Task: estimate the LAK result for Os (osmium) [P6₃/mmc, hexagonal].
Answer: calculated band gap Eg 0.00 eV
As measured, Os (P63/mmc) has a band gap of 0 eV (a metal, no gap).